Computed values

We ran RPBE ΔSCF on r2SCAN+rVV10 geometries on a surface Mo atom (bonded to H and 10 Mo, and to 2 C of the adsorbate; 0.1 Å above the adsorbate-free surface's top heavy atom) beside the adsorbed product of the step ZnEt2 → ZnEt* + Et* on adsorbate-free Mo (110) facet (at a coverage of 0.89/nm²) (remark: its lab check passed, but had no case like this; the product may have lower forms) and found that its core-level Mo 3d5/2 binding energy (from the Fermi level, calibrated to one measured line) is 227.85 eV and its core-level Mo 3d5/2 binding-energy shift (relative to the substrate's own line) is -0.05 eV.